DFT results

r2SCAN+rVV10 gives the etch step (*O)3SiCl + Cl2(g) → (*O)2SiCl2 + *OCl (Cl2 breaking the Si-O back bond) on Cl-terminated α-cristobalite SiO₂(101) (4.9 Cl nm⁻²) (cell area 1.63 nm²) (remark: charges from the smooth valence density) a Bader charge of the reacting O atom at the transition state of -1.15 e and a Bader charge of the reacting Si atom at the transition state of 3.06 e.
r2SCAN+rVV10 gives the reaction O-H* + SiH3(NiPr2) → O-SiH3* + HNiPr2 (first ligand exchange) on 4H-polytype SiC(0001) with an OH on every top-layer Si (0.98 nm² supercell) (remark: on the hexagonally stacked one of this polytype's two terraces) a Bader charge of the reacting O atom at the transition state of -1.54 e, a Bader charge of the reacting H atom at the transition state of 0.57 e, a Bader charge of the reacting Si atom at the transition state of 2.87 e and a Bader charge of the reacting N atom at the transition state of -1.40 e.